Simulation summary

* ordered Hf0.5Ti0.5AsBr, sheet: hybrid DFT (HSE06) (remark: doubtful) ionization potential 5.56 eV
* CdTeMoO6, sheet, +1% in-plane biaxial strain: DFT-PBE ionization potential 7.75 eV
* platinum diselenide, sheet: DFT-PBEsol ionization potential 5.72 eV
* indium monosulfide, sheet, uniaxial ΔL/L0 = +3.2% along the in-plane direction orthogonal to a shortest lattice vector: DFT (r2SCAN) ionization potential 6.52 eV
* TiSSe, sheet, at the lattice parameters of MoSSe: DFT-PBE (remark: doubtful) ionization potential 5.74 eV
* MnTiCl6, sheet, +2.4% biaxial strain in its plane: DFT (r2SCAN) ionization potential 6.88 eV
* ordered HfSe1.5S0.5, sheet, uniaxial strain εxx = -0.8%, x ∥ shortest lattice vector: PBE0@PBE ionization potential 6.31 eV
* Mg2SnSe6Te, sheet: DFT-PBE ionization potential 5.60 eV
* ordered Sn0.5Ge0.5S2, sheet: HSE06+D3(BJ) ionization potential 7.17 eV
* WMo2S4TeSe, sheet, +3% in-plane biaxial strain: LAK (remark: doubtful) ionization potential 5.27 eV
* ordered In0.75Ga0.25Te0.5Se0.5, sheet, +2% in-plane uniaxial strain perpendicular to the shortest lattice vector, other dimensions fixed: DFT-PBEsol ionization potential 5.63 eV
* germanium monosulfide, sheet: DFT (LDA) ionization potential 4.68 eV